## ordered Cs$_{0.4}$Na$_{0.2}$Li$_{0.4}$Br (P1, no. 1), +3% uniaxial strain along [100]
PBEsol results
first-shell Cs bond distance (max.): 3.838 Å
average transverse strain: -0.697 %

## CsO2Cl (Cmcm), +1.5% biaxial strain in the (100) plane
HSE06 results
first-shell Cs bond distance (max.): 3.395 Å
relative change in the (100) interplanar spacing: -1.266 %

## CsB3S5 (P1), -3% uniaxial strain along [100]
HSE06 results
first-shell Cs bond distance (max.): 4.551 Å
average transverse strain: 0.907 %